Li2LaRuO6 in Fm-3m, #225
functional: DFT (r2SCAN)
formation energy: -1.7 eV/atom